We ran a collision-limit estimate on PBE0-D3(BJ) with Lindemann falloff on the gas-phase reaction Ta(CH3)3Cl2 → Ta(CH3)3Cl + Cl (remark: not checked against measurements) and found that its log10 of an upper bound on the rate constant in s⁻¹ (300 °C, in 100 Pa of N2) is -20.0.
We ran r2SCAN ΔSCF on r2SCAN+rVV10 geometries on a surface Hf atom (bonded to 6 O, and to O of the adsorbate; 1.6 Å below the adsorbate-free surface's top heavy atom; one of 2 alike) beside the adsorbed product of the step O-Hf(OMe)3* + H2O → O-Hf(OH)(OMe)2* + MeOH (earlier: Hf(OMe)4 monomer binds at O-H and loses OMe as MeOH) on surface-hydroxylated m-HfO$_{2}$($\bar{1}$11) (2.3 OH_t and 2.3 OH_br per nm²) (coverage 0.76 per nm²) (remark: its lab check passed, but had no case like this; the product may have lower forms; less sure for a transition metal in a compound) and found that its core-level Hf 4f7/2 binding-energy shift (relative to the substrate's own line) is 0.17 eV, its initial-state part of the Hf 4f7/2 shift (relative to the substrate's own line) is 0.04 eV and its final-state (screening) part of the Hf 4f7/2 shift (relative to the substrate's own line) is 0.13 eV.
When Rh grown pseudomorphically on the clean TiN(100) surface is calculated with r2SCAN+rVV10 (remark: this method missed its lab check on wetting), the energy per atom to add monolayer 1 from the unstrained bulk metal (negative if it wets) is 1.06 eV, the energy per atom to add monolayer 2 from the unstrained bulk metal is 0.21 eV, the energy per atom to add monolayer 3 from the unstrained bulk metal is 0.22 eV, the change in surface energy from the first monolayer, against the bulk metal is 1.91 J/m² and the binding energy per atom of the first monolayer against free atoms (positive if bound) is 4.72 eV.
When the gas-phase reaction MoEt6 → MoHEt5 + C2H4 is calculated with transition-state theory on ωB97M-V//PBE0-D3(BJ) (remark: not checked against measurements), the log10 of the high-pressure rate constant in s⁻¹ (200 °C) is 4.5, the log10 of the high-pressure rate constant in s⁻¹ (300 °C) is 6.1 and the log10 of the high-pressure rate constant in s⁻¹ (400 °C) is 7.3.
We ran ωB97M-V//ωB97X-D3(BJ) on the gas-phase ligand exchange B(CH3)3 + SiH2Cl2 → BCl(CH3)2 + SiH2ClCH3 and found that its Eckart tunneling factor at the highest transition state (100 °C) is 1, its Eckart tunneling factor at the highest transition state (200 °C) is 1, its Eckart tunneling factor at the highest transition state (300 °C) is 1 and its Eckart tunneling factor at the highest transition state (400 °C) is 1.
When the reaction AsH2* → AsH* + H* (decomposition of an adsorbed fragment; the group's H moves to a surface Si atom that is two bonds from its site, and its As atom bonds to a surface Si atom that is two bonds from its site) at the two atoms of one dimer (Si-AsH2 and Si-H) on otherwise clean Si(001)-2×1 (2.36 nm² cell) is calculated with r2SCAN+rVV10 (remark: a bare dimer is flat rather than buckled in some state; its electronic state is in doubt), the zero-point correction to the reaction energy is 0.02 eV.
When the reaction NBN* → BN* + N* on Rh(111) is calculated with harmonic transition-state theory on optB88-vdW//rev-vdW-DF2 (remark: the same calculation in rev-vdW-DF2 missed its lab check on barriers), the log10 of the forward rate constant in s⁻¹ (200 °C) is 1.6, the log10 of the forward rate constant in s⁻¹ (300 °C) is 3.6, the log10 of the forward rate constant in s⁻¹ (400 °C) is 5.0 and the log10 of the backward rate constant in s⁻¹ (300 °C, per site at unit coverages) is 1.9.
When the initial uptake of bis(ethylcyclopentadienyl)ruthenium after the inhibitor 3-hexyne (100 Pa; a layer with a one-molecule gap in each cell wherever it stays) on clean Cu(111) vs. SiOCH modelled as methylated a-SiO$_{2}$ with 2.8 Si-CH$_{3}$/nm² and 1.4 OH/nm² (precursor at 10 Pa) is calculated with transition-state theory on optB88-vdW//r2SCAN+rVV10 (no better than guessing on published processes) (remark: r2SCAN+rVV10 missed its lab check on sticking probabilities; first steps on ideal surfaces, not a film's selectivity; one patch of a glass that a learned potential made; the limits are for a further step that takes 1 s or no time; the slab may have a lower form; this approach missed its lab check on selectivity; uptake on Cu(111) is rough; uptake on SiOCH may be too high), the lower limit of log10 of the uptake rate on Cu(111) over that on SiOCH (150 °C) is 9.4, the lower limit of log10 of the uptake rate on Cu(111) over that on SiOCH (250 °C) is 9.8, the lower limit of log10 of the uptake rate on Cu(111) over that on SiOCH (350 °C) is 7.6, the upper limit of log10 of the uptake rate on Cu(111) over that on SiOCH (150 °C) is 18.1, the upper limit of log10 of the uptake rate on Cu(111) over that on SiOCH (250 °C) is 13.2 and the upper limit of log10 of the uptake rate on Cu(111) over that on SiOCH (350 °C) is 10.4.
We ran r2SCAN+rVV10 on the removal of one surface atom as NF3(g) on initially bare TiN(100), after replacing 5.6 N per nm² by 3 F each (0.71 nm² cell) (remark: not checked against measurements; a rebuilt layer, which a real surface needn't reach; an upper bound) and found that its removal energy (at the easiest site found, with any ligands taken from the surface) is 17.70 eV.
We ran detailed balance with unit sticking on optB88-vdW//rev-vdW-DF2 on adsorbed Mo(PF$_{3}$)$_{6}$ on Si-terminated tetragonal MoSi$_{2}$(112) (remark: the same calculation in rev-vdW-DF2 missed its lab check on binding energies) and found that its log10 of the desorption rate constant in s⁻¹ (200 °C) is 11.2, its log10 of the desorption rate constant in s⁻¹ (300 °C) is 12.3 and its log10 of the desorption rate constant in s⁻¹ (400 °C) is 13.1.
When the intrinsic Frank partial in AlP (F$\bar{4}$3m) (Burgers vector 1/3⟨111⟩, line along ⟨110⟩, fault plane (111), lowest core structure found, dipole array with cores 19 Å apart) is calculated with r2SCAN (remark: not checked against measurements), the smallest bond angle (at the Al core) is 82 degrees, the largest bond angle (at the Al core) is 140 degrees, the lowest change in an atom's Voronoi volume from the bulk (at the Al core) is -7.9 % and the highest change in an atom's Voronoi volume from the bulk (at the Al core) is 11.5 %.
We ran rev-vdW-DF2 on CH$_{3}$CH$_{2}$OH(ads) → CH$_{3}$CH$_{2}$O(ads) + H(ads) on Ru(0001) at a PhEt precoverage of 1.3 nm⁻² (1.59 nm² cell, PhEt: ethylbenzene) (remark: this method missed its lab check on clean surfaces' barriers; the clean surface's cell may differ in width) and found that its energy of the transition state less that on the clean surface, both relative to the gas is 0.10 eV.
When an O$_{2}$ molecule at an interstitial site in amorphous InGaZnO with an In:Ga:Zn ratio of 1:1:4 (at a site beside a void where it rests at charge 0 as a triplet O2 molecule, with O bonded to no metal, and O bonded to Zn at 2.38 Å) is calculated with HSE06 (relaxed in HSE06) (remark: a learned potential made the glass; not checked against measurements, and a related check on crystals missed; one site in one model), the transition level below conduction band (0/-2) is 0.79 eV, the transition level below conduction band (0/-1) is 0.95 eV and the transition level below conduction band (-1/-2) is 0.63 eV.
When a Ga atom (neighbours O at 1.83, 1.84 and 1.97 Å; nearest metal Zn at 2.70 Å; 1.96 Å from the defect) with the most spin in its sphere at an O vacancy (charge +1; the missing O was bonded to 3 Ga; nearest metals Ga at 1.5 Å, Ga at 2.0 Å, Ga at 2.9 Å, Zn at 3.4 Å and Ga at 3.5 Å) in amorphous Ga-Zn-O with Ga:Zn = 2:1 is calculated with HSE06 on r2SCAN geometries (remark: not checked against measurements; a learned potential made the glass; this method's Ga and In couplings were 30 to 70% too small in two measured radicals; the isotropic part lacks core polarization; this form is never the stable one in HSE06), the isotropic ⁶⁹Ga hyperfine coupling is 1117 MHz, the principal ⁶⁹Ga hyperfine value (smallest in size) is 1052 MHz, the principal ⁶⁹Ga hyperfine value (middle in size) is 1055 MHz and the principal ⁶⁹Ga hyperfine value (largest in size) is 1245 MHz.
We ran HISS on V_O near the interface of m-HfO$_{2}$ (001) over amorphous SiO$_{2}$ (3.4 Å into the monoclinic HfO2 from interface 1, at a site bonded to 3 Hf) (remark: one site in one model; a nearby site is lower; a lower state of another sort isn't counted; the same calculation in HSE06 missed its lab check) and found that its effective correlation energy U (charge 0) is 1.47 eV.
We ran HSE06 on a Si dangling bond (backed by two Si and one O) with added F near the interface of HfO2/SiO2 on Si(001) (model 2) (0.6 Å into the Si from interface 4, the lower (001) face of Si against SiO2) (remark: one site in one model) and found that its net spin moment (charge state 0) is 0.00 μB, its length of the F atom's shortest bond, to Si (charge state 0) is 1.593 Å and its intrinsic atomic orbital (IAO) charge of the F atom (charge state 0) is -0.53 e.
We ran r2SCAN on a Ga atom (neighbours O at 1.83, 1.89 and 1.90 Å; H at 1.55 Å; nearest metal Zn at 3.06 Å; 1.55 Å from the defect) at interstitial H (charge -1; as H on metal; nearest metals Ga at 1.6 Å, In at 2.9 Å, Zn at 2.9 Å, In at 3.1 Å and Zn at 3.1 Å) in a-InGaZnO$_{4}$ at a low density of 4.75 g/cm³ (remark: such values missed their lab check; a learned potential made the glass; the structure isn't a minimum in HSE06; usually not the lowest form at this charge; includes a lasting rearrangement of the glass) and found that its quadrupole coupling C_Q of ⁷¹Ga is -25.9 MHz and its field-gradient asymmetry η is 0.36.
When CH$_{3}$CH$_{2}$CH$_{3}$ adsorbed on the Al-terminated Al$_{3}$Ta(110) surface is calculated with r2SCAN+rVV10//rev-vdW-DF2 (remark: the same calculation in rev-vdW-DF2 missed its lab check on binding energies), the harmonic free energy of adsorption at 10 Pa (200 °C) is 0.77 eV, the harmonic free energy of adsorption at 10 Pa (300 °C) is 0.98 eV and the harmonic free energy of adsorption at 10 Pa (400 °C) is 1.18 eV.
We ran ωB97M-V//ωB97X-D3(BJ) on the gas-phase dissociative ionization e⁻ + tBuF → CH3CF(CH2)CH3 + H⁺ + 2 e⁻ (parent molecule: tert-butyl fluoride) and found that its thermochemical threshold energy at 0 K is 17.84 eV.
We ran r2SCAN on Cl substituting for Al at the Σ3 (111)[1-10] symmetric tilt grain boundary in CsCl-type NiAl (substituting on the most compressed Al site, one solute atom per 0.57 nm²) (remark: not checked against measurements) and found that its segregation energy from a substitutional site in bulk NiAl (negative if bound) is -0.44 eV.
When the reaction Si-N + CH3OH → Si-OCH3 + H-N of one molecule with one Si-N bond in SiN:H (amorphous, H content 20 at.%, model Si$_{44}$N$_{62}$H$_{26}$) (at one 1.79 Å bond picked for a low transition state, with the attacked Si bonded to 1 H and 3 N, and the leaving N to 1 H and 2 Si at angles of 119° and 126° to the bond) is calculated with r2SCAN on r2SCAN+rVV10 geometries (remark: not checked against measurements; the glass is a bond-switching model; includes a lasting rearrangement of the glass), the energy of the molecule beside the bond before it reacts (relative to the free gas and the empty glass) is 0.16 eV.
When the gas-phase dipolar dissociation e⁻ + TiS → Ti⁺ + S⁻ + e⁻ is calculated with CCSD(T)//ωB97X-D3(BJ) (remark: not checked against measurements; some of this molecule's thresholds have a large triples correction), the thermochemical threshold energy at 0 K is 9.62 eV.
When a defect pair of P on the Si site and an O interstitial in beta-Si$_{3}$N$_{4}$ (P6$_{3}$/m) (in its lowest form at each charge) is calculated with r2SCAN (remark: not checked against measurements), the transition level above valence band (0/-1) is 1.06 eV, the pressure coefficient of the transition level's height above the valence band (0/-1) is 0 meV/GPa and the pressure coefficient of the transition level's depth below the conduction band (0/-1) is 14 meV/GPa.
When an excess Ca atom in non-crystalline SiO$_{2}$ (charge 0, mean over cells' lowest sites) is calculated with r2SCAN+rVV10 on r2SCAN geometries (remark: not checked against measurements; a learned potential made the glass), the solution energy (against bulk Ca) is -0.76 eV and the solution energy (against a free Ca atom) is -3.00 eV.
We ran PBEsol on r2SCAN geometries on Ag_W at the unstable stacking fault along the 1/2[11$\bar{1}$] slip path on (112) in W (Im$\bar{3}$m) (remark: not checked against measurements; the reference site may not be converged) and found that its segregation energy (on the site nearest the fault plane, negative if bound) is -1.118 eV.
When the reaction acetone → C3H6O* (in which the surface's O-Si bond parts) on amorphous SiO$_{2}$ with 4.1 OH/nm² (1.45 nm² cell, gas at 10 Pa) is calculated with transition-state theory on r2SCAN+rVV10 (remark: this method missed its lab check on sticking probabilities; one patch of a glass that a learned potential made; the slab has a lower form; with estimated vibrations), the Arrhenius activation energy of the reaction from the adsorbed state (250 °C) is 1.98 eV, the log10 of the prefactor of the reaction from the adsorbed state in s⁻¹ (250 °C) is 11.3, the log10 of the rate constant of the reaction from the adsorbed state in s⁻¹ (250 °C) is -7.8, the log10 of the reverse rate constant in s⁻¹ (250 °C) is -7.2 and the log10 of the reaction probability per collision (250 °C) is -15.1.
We ran harmonic transition-state theory on optB88-vdW//rev-vdW-DF2 on Al(N(CH$_{3}$)$_{2}$)2(acac)* dissociation into Al(N(CH$_{3}$)$_{2}$)2* and acac* on Al/Ir-terminated IrAl(110) (acac: acetylacetonate) (remark: the same calculation in rev-vdW-DF2 missed its lab check on barriers; the saddle has no imaginary mode on a rigid slab; the barrier may be too low, as DFT didn't follow the whole path) and found that its log10 of the forward rate constant in s⁻¹ (200 °C) is 5.7, its log10 of the forward rate constant in s⁻¹ (300 °C) is 7.4, its log10 of the forward rate constant in s⁻¹ (400 °C) is 8.6, its log10 of the backward rate constant in s⁻¹ (300 °C, per site at unit coverages) is 8.2 and its log10 of the reaction probability per collision from the gas (300 °C) is 0.0.
When W at the Σ3 (112)[1-10] symmetric tilt grain boundary (coherent twin) in bcc Mo (1.37 solute atoms per nm²) is calculated with PBEsol (remark: the same calculation in r2SCAN missed its lab check; the solute's site lies off the boundary plane), the segregation energy from its most stable site in bulk Mo (negative if bound) (most stable site) is 0.01 eV.
We ran r2SCAN on wurtzite AlN containing 33.3 at.% yttrium relative to total cations ((0001) film at 0% biaxial strain, one quasi-random Al32Y16N48 cell, single domain) (remark: not checked against measurements) and found that its piezoelectric constant e33 is 2.04 C/m², its piezoelectric constant e31 is -0.80 C/m², its piezoelectric constant e15 is -0.41 C/m² and its piezoelectric constant e31,f of a clamped film is -1.87 C/m².
We ran r2SCAN-D4//PBE0-D3(BJ) on the gas-phase reaction AlCl2(NHEt) → AlCl2(NH2) + C2H4 (remark: not checked against measurements) and found that its activation enthalpy at 298 K (one step) is 300.8 kJ/mol.
When In on the Ge site in hexagonal GeO$_{2}$ is calculated with r2SCAN with HSE06 band edges + a polaron self-interaction correction (remark: this method missed its lab check on levels), the zero phonon line (electron capture at charge 0) is 3.14 eV, the relaxation energy (electron capture at charge 0) is 1.29 eV, the mean phonon energy (electron capture at charge 0) is 53 meV, the lower bound on the Huang Rhys factor (electron capture at charge 0) is 24.6, the classical barrier to nonradiative capture (electron capture at charge 0) is 0.66 eV and the emission width at 300 K (electron capture at charge 0) is 0.70 eV.
We ran r2SCAN-D4//ωB97X-D3(BJ) on the gas-phase dissociative electron attachment e⁻ + WCl5(NHMe) → WCl5⁻ + NHMe (remark: not checked against measurements) and found that its thermochemical threshold energy at 0 K is -0.81 eV.